Simulation summary

Sr<sub>2</sub>GaNbO<sub>6</sub> (I4/m), gap: HSE06, wavelength: 193, period: 100, width: 30, height: 150 / an index that was given by hand (remark: with an index that was given by hand) / WGP transmittance at 193 nm: 28 % / index of refraction of the film at 193 nm: 2.21 / 193 nm k value of the film: 1.16